Computed values

At the r2SCAN level, HfTi$_2$Cr$_2$N$_5$ (space group R3m, #160) (-3.6% biaxial strain in the (10-10) plane) shows a length of lattice vector a of 3.068 angstrom, a c lattice constant of 34.98 angstrom, a D$_{calc}$ of 8.078 g/cm3, a mean nearest-neighbour distance of 2.063 angstrom, a shortest bond length from Cr to its first coordination sphere of 2.021 angstrom and a first-shell Cr bond distance (max.) of 2.124 angstrom.
At the r2SCAN level, V5Mn4Cu (space group P4/mmm) (at 6 GPa) shows a length of lattice vector a of 2.848 angstrom, a c lattice constant of 14.26 angstrom, a D$_{calc}$ of 7.721 g/cm3, a mean nearest-neighbour distance of 2.452 angstrom, a shortest bond length from Cu to its first coordination sphere of 2.526 angstrom and a first-shell Cu bond distance (max.) of 2.876 angstrom.
At the HSE06 level, dithallium telluride (space group P$\bar{3}$m1, #164) (+1.5% biaxial strain in the (0001) plane) (remark: doubtful: two programs disagree under PBEsol) shows a length of lattice vector a of 4.886 angstrom and a first-shell Tl bond distance (max.) of 3.591 angstrom.
At the r2SCAN level, ZrVMo$_2$N$_4$ (space group P2/m, #10) (P2/m order with 22% unlike pairs) shows a length of lattice vector a of 4.993 angstrom, a b of 2.900 angstrom, a c lattice constant of 5.643 angstrom, a D$_{calc}$ of 7.927 g/cm3 and a mean nearest-neighbour distance of 2.155 angstrom.
According to HSE06, CrNiF6 (space group R-3) (-2% biaxial strain in the (0001) plane) has a length of lattice vector a of 4.971 angstrom, a c lattice constant of 13.35 angstrom, a D$_{calc}$ of 3.918 g/cm3, a mean nearest-neighbour distance of 1.839 angstrom, a shortest bond length from F to its first coordination sphere of 1.816 angstrom and a first-shell F bond distance (max.) of 2.002 angstrom.
At the HSE06 level, Sc$_2$VAsO$_8$ (space group Amm2, #38) (+0.75% biaxial strain in the (001) plane) shows a length of lattice vector a of 6.696 angstrom, a b of 5.650 angstrom, a c lattice constant of 8.343 angstrom, a D$_{calc}$ of 3.617 g/cm3, a mean nearest-neighbour distance of 1.748 angstrom and a shortest bond length from O to its first coordination sphere of 1.648 angstrom.
According to r2SCAN, Ba2RuFeO6 (space group Fm-3m) has a length of lattice vector a of 8.035 angstrom, a D$_{calc}$ of 6.755 g/cm3, a mean nearest-neighbour distance of 2.158 angstrom, a shortest bond length from Ba to its first coordination sphere of 2.841 angstrom and a first-shell Ba bond distance (max.) of 2.841 angstrom.
According to r2SCAN, BaGe$_3$O$_4$ (space group P$\bar{6}$2c, #190) has a length of lattice vector a of 7.417 angstrom, a c lattice constant of 5.704 angstrom, a D$_{calc}$ of 5.123 g/cm3, a mean nearest-neighbour distance of 2.016 angstrom, a shortest bond length from Ba to its first coordination sphere of 2.746 angstrom and a first-shell Ba bond distance (max.) of 2.852 angstrom.